DFT results

* ScLuAsTe (R3m): DFT-r2SCAN density of electronic states g(E) within roughly 0.2 eV on either side of the Fermi level 0.482 states/eV per atom, mean magnitude of the group velocity on the Fermi surface 3.932 10⁵ m/s, isotropically averaged Drude plasma energy 3.047 eV, Drude ħω_p (ab-plane component) 3.562 eV, bare c-axis plasma frequency ωp,c 1.571 eV, product of resistivity and electron mean free path, averaged over directions 22.57 10⁻¹⁶ Ω m²
* IrBaF6 (R-3m), (11-20)-plane biaxial strain: +1.5%, cell clamped out of plane: DFT (LDA) density of electronic states g(E) within roughly 0.2 eV on either side of the Fermi level 0.969 states/eV per atom, spin polarisation near the Fermi level -92.44 %, largest atomic spin magnetic moment 0.678 μ_B
* Sn4CuIr (P4/mmm): SCAN density of electronic states g(E) within roughly 0.2 eV on either side of the Fermi level 0.332 states/eV per atom
* GaCu2TiLa (I-4m2), cell parameters taken from LaTiIr2Ga: HISS density of electronic states g(E) within roughly 0.2 eV on either side of the Fermi level 0.478 states/eV per atom
* HfPd4Au (F-43m): DFT-HSE06 density of electronic states g(E) within roughly 0.2 eV on either side of the Fermi level 0.327 states/eV per atom, Hill-averaged shear modulus GH 60.35 GPa, Young's modulus (Voigt–Reuss–Hill average) 162.6 GPa, single-crystal elastic constant C11 245.4 GPa, single-crystal elastic constant C12 142.7 GPa, single-crystal elastic constant C44 67.22 GPa
* Zn3Al (C2/m), +1% biaxial strain in the (010) plane: HISS density of electronic states g(E) within roughly 0.2 eV on either side of the Fermi level 0.250 states/eV per atom, mean magnitude of the group velocity on the Fermi surface 15.09 10⁵ m/s
* Cu5Ni (P-6m2): r2SCAN+rVV10 density of electronic states g(E) within roughly 0.2 eV on either side of the Fermi level 0.443 states/eV per atom, isotropically averaged Drude plasma energy 7.043 eV, Drude ħω_p (ab-plane component) 7.490 eV, bare c-axis plasma frequency ωp,c 6.051 eV, product of resistivity and electron mean free path, averaged over directions 7.213 10⁻¹⁶ Ω m², (ρλ)_ab 6.146 10⁻¹⁶ Ω m²
* AlTiSc2O (P4/mmm): OFR2 density of electronic states g(E) within roughly 0.2 eV on either side of the Fermi level 0.704 states/eV per atom
* EuC2 (I4/mmm), (001) plane strained biaxially by +3%: DFT-PBEsol (remark: doubtful: the average over energy may be far from the value at the Fermi level itself, and can even change the other way) density of electronic states g(E) within roughly 0.2 eV on either side of the Fermi level 2.503 states/eV per atom, mean magnitude of the group velocity on the Fermi surface 0.580 10⁵ m/s, spin polarisation near the Fermi level 95.18 %
* Pd5Os (Cmmm): DFT-HSE06 density of electronic states g(E) within roughly 0.2 eV on either side of the Fermi level 0.757 states/eV per atom, Hill-averaged shear modulus GH 91.53 GPa, Young's modulus (Voigt–Reuss–Hill average) 239.8 GPa, isotropic Poisson ratio (VRH) 0.310, aggregate compressional wave velocity VP 4.928 km s⁻¹, vt (polycrystal) 2.587 km s⁻¹
* BaSi (Imma), cell parameters taken from BaAl: SCAN density of electronic states g(E) within roughly 0.2 eV on either side of the Fermi level 0.306 states/eV per atom, mean magnitude of the group velocity on the Fermi surface 4.822 10⁵ m/s
* Ti3C (R-3c), on the lattice of Ti3O: PBEsol+U density of electronic states g(E) within roughly 0.2 eV on either side of the Fermi level 0.569 states/eV per atom
* GaMn (Cmcm), [100], [010] shear strain component = +2.4%: DFT (LDA) density of electronic states g(E) within roughly 0.2 eV on either side of the Fermi level 0.678 states/eV per atom, mean magnitude of the group velocity on the Fermi surface 3.284 10⁵ m/s, spin polarisation near the Fermi level -18.21 %, largest atomic spin magnetic moment 2.650 μ_B
* Ru2MoTi3 (P4/mmm): DFT-PBEsol density of electronic states g(E) within roughly 0.2 eV on either side of the Fermi level 0.660 states/eV per atom, Hill-averaged shear modulus GH 87.64 GPa, Young's modulus (Voigt–Reuss–Hill average) 231.6 GPa, single-crystal elastic constant C11 358.7 GPa, single-crystal elastic constant C12 159.9 GPa, single-crystal elastic constant C13 134.1 GPa
* HgCa2NP (P4/mmm): DFT-r2SCAN density of electronic states g(E) within roughly 0.2 eV on either side of the Fermi level 0.173 states/eV per atom, Hill-averaged shear modulus GH 43.75 GPa, Young's modulus (Voigt–Reuss–Hill average) 109.5 GPa, single-crystal elastic constant C11 137.9 GPa, single-crystal elastic constant C12 29.37 GPa, single-crystal elastic constant C13 43.64 GPa
* Cu4BaAs2 (Cmmm): DFT (LDA) density of electronic states g(E) within roughly 0.2 eV on either side of the Fermi level 0.377 states/eV per atom
* SnTiScN (P-3m1): rev-vdW-DF2 density of electronic states g(E) within roughly 0.2 eV on either side of the Fermi level 0.496 states/eV per atom
* CoSi (Pnma), +1% axial strain along [010] at fixed cross-section: DFT (LDA) density of electronic states g(E) within roughly 0.2 eV on either side of the Fermi level 0.574 states/eV per atom, total energy per atom referenced to zero strain 0.805 meV atom⁻¹, σ_uniaxial (tensile > 0) 2.207 GPa
* Pd2AuZn6 (P-62m): DFT-PBEsol density of electronic states g(E) within roughly 0.2 eV on either side of the Fermi level 0.301 states/eV per atom
* ZnIrLa (P-6m2): DFT-r2SCAN density of electronic states g(E) within roughly 0.2 eV on either side of the Fermi level 0.475 states/eV per atom, isotropically averaged Drude plasma energy 3.382 eV, Drude ħω_p (ab-plane component) 3.660 eV, bare c-axis plasma frequency ωp,c 2.743 eV, product of resistivity and electron mean free path, averaged over directions 22.20 10⁻¹⁶ Ω m², (ρλ)_ab 19.35 10⁻¹⁶ Ω m²
* YBa3 (Pmm2): DFT-PBEsol density of electronic states g(E) within roughly 0.2 eV on either side of the Fermi level 1.650 states/eV per atom, isotropically averaged Drude plasma energy 2.432 eV, product of resistivity and electron mean free path, averaged over directions 23.79 10⁻¹⁶ Ω m²
* WNb (Cmmm): r2SCAN+D3(BJ) density of electronic states g(E) within roughly 0.2 eV on either side of the Fermi level 0.646 states/eV per atom, mean magnitude of the group velocity on the Fermi surface 7.337 10⁵ m/s, isotropically averaged Drude plasma energy 8.165 eV, product of resistivity and electron mean free path, averaged over directions 6.805 10⁻¹⁶ Ω m²
* Ti2ZnSn (P4/mmm), on the lattice of Ti2ZnAl: DFT-r2SCAN density of electronic states g(E) within roughly 0.2 eV on either side of the Fermi level 0.753 states/eV per atom, mean magnitude of the group velocity on the Fermi surface 3.362 10⁵ m/s, isotropically averaged Drude plasma energy 4.228 eV, Drude ħω_p (ab-plane component) 4.628 eV, bare c-axis plasma frequency ωp,c 3.287 eV, product of resistivity and electron mean free path, averaged over directions 10.75 10⁻¹⁶ Ω m²
* Ag3Zn (Pmmm): optB88-vdW density of electronic states g(E) within roughly 0.2 eV on either side of the Fermi level 0.277 states/eV per atom, mean magnitude of the group velocity on the Fermi surface 10.95 10⁵ m/s
* PtNbSi (P63mc): DFT-HSE06 density of electronic states g(E) within roughly 0.2 eV on either side of the Fermi level 0.509 states/eV per atom
* PdV (P4/mmm): DFT-HSE06 density of electronic states g(E) within roughly 0.2 eV on either side of the Fermi level 0.663 states/eV per atom, mean magnitude of the group velocity on the Fermi surface 5.266 10⁵ m/s
* Pt3Ru2 (R-3m): DFT (LDA) density of electronic states g(E) within roughly 0.2 eV on either side of the Fermi level 1.045 states/eV per atom
* Al4PdRu3 (Pmmm): TM density of electronic states g(E) within roughly 0.2 eV on either side of the Fermi level 0.505 states/eV per atom
* ordered PbGe0.2Sn0.8 (I-4m2), at 4 GPa: DFT-r2SCAN density of electronic states g(E) within roughly 0.2 eV on either side of the Fermi level 0.148 states/eV per atom
* TaGaAs (P4/nmm): DFT-PBEsol density of electronic states g(E) within roughly 0.2 eV on either side of the Fermi level 0.373 states/eV per atom, isotropically averaged Drude plasma energy 4.560 eV, Drude ħω_p (ab-plane component) 5.077 eV, bare c-axis plasma frequency ωp,c 3.288 eV, product of resistivity and electron mean free path, averaged over directions 14.85 10⁻¹⁶ Ω m², (ρλ)_ab 12.53 10⁻¹⁶ Ω m²
* Zn4FeMn (P4/mmm), uniaxial [100] strain of -0.8%: BLYP density of electronic states g(E) within roughly 0.2 eV on either side of the Fermi level 0.553 states/eV per atom, spin polarisation near the Fermi level -25.83 %, largest atomic spin magnetic moment 2.858 μ_B
* CuSr2S3 (Immm), cell parameters taken from Ba2CuS3: DFT-HSE06 density of electronic states g(E) within roughly 0.2 eV on either side of the Fermi level 0.101 states/eV per atom